Ca₆Pd₂Ge (P6̄2m)
functional: r2SCAN
length of lattice vector a: 7.829 angstrom
c lattice constant: 4.676 angstrom
volumetric mass density: 3.518 g/cm3
mean NN distance: 3.046 angstrom
shortest interatomic distance: 2.941 angstrom

Sr₄TeSeH₄ (P2/m)
functional: DD-RSH-CAM
calculated electronic band gap: 3.13 eV

In₂VO₅(001) surface (Cmcm), 15.4 Å slab
functional: PBEsol
γ_surf: 0.69 J/m^2

Fe₈Si(101) surface (I4/mmm), 9.3 Å slab
functional: rMS-RPBEl
mean density of states in a window of roughly ±0.2 eV centred on E_F: 0.725 states/eV per atom
spin polarization near the Fermi level: -34.25 %
highest spin moment of any atom: 2.865 Bohr magnetons